Calculated properties

Task: estimate the r²SCAN+rVV10 result for Ga4 P1 Sb3 in P4̄3m, No. 215.
Answer: formation energy -0.2 eV/atom